DFT results

formula; symmetry; case; theory; remark; static permittivity; measured
dimagnesium carbide (Mg2C); Fm-3m, No. 225; -; GGA-PBEsol; -; 16.9; -
MgAgKSeS; P-1, No. 2; -; GGA-PBEsol; -; 11.9; -
Bi2ScNaO6; R3, No. 146; biaxially strained by +3% in the (0001) plane; r2SCAN+D3(BJ); doubtful; 24.6; -
SnPb2MgTe4; C2/m, No. 12; -; GGA-PBEsol; doubtful; 100.9; -
Zn2AcPN4; I-42m, No. 121; biaxially strained by +1.5% in the (100) plane; r²SCAN; -; 16.9; -
CaBr2Cl2; P-1, No. 2; -; r²SCAN; -; 8.5; -
TlLaSe2; P63/mmc, No. 194; -; GGA-PBEsol; -; 20.9; -
Sr3Ba3As2PBr3; Cm, No. 8; -; GGA-PBEsol; doubtful; 14.0; -
Li2RbCsSe2; P4mm, No. 99; -; GGA-PBEsol; -; 8.9; -
ScY3O6; R-3, No. 148; uniaxial [11-20] strain of -1%; r²SCAN; -; 13.0; -
ZnSnP2; P-4m2; -; r²SCAN; doubtful; 12.9; ZnSnP2 (disordered zincblende, F-43m): static permittivity = 10.8 (300 K)
BaMgS2O8; R-3; -; GGA-PBEsol; -; 8.3; -
Zn3CdSeTe3; R3m, No. 160; at 2 GPa; r2SCAN+D3(BJ); -; 9.8; -
CaRbCsF4; I4mm, No. 107; -; r²SCAN; -; 10.7; -
Bi3YO4Se2; Amm2, No. 38; biaxially strained by -1% in the (001) plane; GGA-PBEsol; -; 59.3; -
scheelite-type CaMoO4; I41/a; -1% biaxial strain in the (001) plane; GGA-PBEsol; -; 11.8; unstrained CaMoO4 (I41/a): static permittivity = 10.79
BaNaSF; P4/nmm, No. 129; -; N12; -; 12.6; -
TaRb3S2Se2; Fmm2, No. 42; -; r²SCAN; -; 6.8; -
SrB2PtO6; R-3, No. 148; at 8 GPa; GGA-PBEsol; -; 8.4; -
zinc metagermanate (ZnGeO3); C2/c, No. 15; -; GGA-PBEsol; -; 11.6; -
Sr2SF2; I4/mmm; -; r2SCAN+D4; -; 12.0; -
LuInV2O8; I-4; -; GGA-PBEsol; -; 18.9; -
monoclinic AlNbO4; C2/m; +1.5% uniaxial strain along [010]; GGA-PBEsol; -; 13.8; unstrained AlNbO4 (C2/m): static permittivity = 12 (ceramic, at microwave frequency)
BeCs4As2; R-3m, No. 166; -; GGA-PBEsol; doubtful; 9.3; -